## BaAg3In3 (Pmmn)
r2SCAN+rVV10 results
magnetic moment per atom: 0.00 μB/atom

## Ta₅Se₂ (I4/mmm)
r2SCAN+rVV10 results
magnetic moment per atom: 0.00 μB/atom

## MgCdZn2S4 (I-42m)
r2SCAN meta-GGA results
magnetic moment per atom: 0.00 μB/atom

## SmNi2Sb2 (P4/nmm)
r2SCAN+rVV10 results
remark: 4f moments left out
magnetic moment per atom: 0.00 μB/atom

## AlCa₃Ge₃ (Imm2)
r2SCAN meta-GGA results
magnetic moment per atom: 0.00 μB/atom

## Ti₃ScN₄ (R3̄m)
r2SCAN meta-GGA results
magnetic moment per atom: 0.00 μB/atom

## InCuGeS₄ (I4̄)
r2SCAN+rVV10 results
magnetic moment per atom: 0.00 μB/atom

## Ni₃K₂F₈ (C2/m)
r2SCAN+U results
remark: the magnetic order is undecided
magnetic moment per atom: 0.46 μB/atom

## cubic HfO2 (Fm-3m)
r2SCAN meta-GGA results
magnetic moment per atom: 0.00 μB/atom

## Sc2ZnS (R-3m)
r2SCAN meta-GGA results
magnetic moment per atom: 0.00 μB/atom

## Ta₈B₁₁ (Imm2)
r2SCAN meta-GGA results
magnetic moment per atom: 0.00 μB/atom

## NdCs₂P₅O₁₅ (Cc)
r2SCAN meta-GGA results
remark: 4f moments left out
magnetic moment per atom: 0.00 μB/atom

## Ga₃AgP₂Se₂ (P4̄m2)
r2SCAN meta-GGA results
magnetic moment per atom: 0.00 μB/atom

## Ni₆Sc₁₂Si (Im3̄)
r2SCAN meta-GGA results
magnetic moment per atom: 0.00 μB/atom

## Li2PtO2 (Immm)
HSE06+D3 results
magnetic moment per atom: 0.00 μB/atom

## Ni₂LaSi (R3̄m)
r2SCAN meta-GGA results
magnetic moment per atom: 0.00 μB/atom

## CrGaSbO₆ (P4₂nm)
r2SCAN+U results
remark: the magnetic order is undecided
magnetic moment per atom: 0.00 μB/atom

## Ga₂MgSiN₄ (Pmn2₁)
r2SCAN+rVV10 results
magnetic moment per atom: 0.00 μB/atom

## ordered SrGa₁.₅Al₀.₅ (P6̄m2)
r2SCAN meta-GGA results
magnetic moment per atom: 0.00 μB/atom

## Y₂TeSe₂ (Immm)
r2SCAN+rVV10 results
magnetic moment per atom: 0.00 μB/atom

## Cu2InAlO4 (P-3m1)
r2SCAN meta-GGA results
magnetic moment per atom: 0.00 μB/atom

## β-PbO (Pbcm)
HSE06+D3 results
magnetic moment per atom: 0.00 μB/atom

## Mo₃Nb₄Ti (Pmmm)
r2SCAN meta-GGA results
magnetic moment per atom: 0.00 μB/atom

## chalcopyrite BeGeAs₂
HSE06 hybrid DFT results
magnetic moment per atom: 0.00 μB/atom